DFT results

DFT (r2SCAN) run on hexagonal Pt2Si3 (space group P63/mmc, hexagonal), NM calculation finished: average volume per atom = 16 Å^3/atom
r2SCAN with spin-orbit coupling in second variation run on MnCo5Al6 (space group Cmmm) finished: orbital magnetic moment of the most magnetic atom (r2SCAN) = 0.018 Bohr magnetons
DFT (r2SCAN) run on SrCoGe (space group I41md) finished: net spin moment = 0.0 μB per atom
DFT (r2SCAN) run on Li3Mn4N4 (space group I-42m), (102) surface (remark: perhaps lowered by a distortion) finished: E_surf = 0.7 J/m2
DFT (r2SCAN) run on CaNb4Pd2 (space group I4/mmm) finished: crystallographic density Dx = 7.88 g/cc, E_compound − E_competing phases = 77 meV per atom, cohesive energy per atom = 5.38 eV/atom, density of states at the Fermi energy = 0.84 per eV per atom
DFT (r2SCAN) run on orthorhombic Mn2Cu (010) surface (space group Fmmm, orthorhombic) finished: workfunction = 3.9 eV
r2SCAN+U run on tetragonal Cr2GeO5 (space group I41/amd, tetragonal) finished: average volume per atom = 12 Å^3/atom
r2SCAN+rVV10 run on rhombohedral La2Th3 (space group R-3m, rhombohedral) finished: crystallographic density Dx = 9.87 g/cc, E_compound − E_competing phases = 10 meV per atom, cohesive energy per atom = 5.49 eV/atom, density of states at the Fermi energy = 1.32 per eV per atom